Simulation summary

1. ZnCoY2 (Fm-3m): DFT-PBEsol formation energy -0.21 eV/atom
2. SnCuBa (C2/m): optB86b-vdW (remark: doubtful: it includes the strain energy of another functional's geometry) formation energy -0.44 eV/atom
3. Sn2Si3GeSe12 (P1): DFT-HSE06 formation energy -0.39 eV/atom
4. VTaSi (Pnma): PET-OMat-S (machine-learned potential) formation energy -0.62 eV/atom
5. Ag6SiSO8 (I41/amd): DFT-HSE06 (remark: doubtful: it includes the strain energy of another functional's geometry) formation energy -0.98 eV/atom
6. MgAl2O4 spinel (Fd-3m): DFT-r2SCAN formation energy -3.32 eV/atom [measured: formation enthalpy = -2303.6 kJ/mol (spinel, 298 K)]
7. ZrAg3KSe4 (P-43m): DFT-PBEsol formation energy -0.70 eV/atom
8. NiCa2 (Pnma): PET-OMat-S (machine-learned potential) formation energy -0.13 eV/atom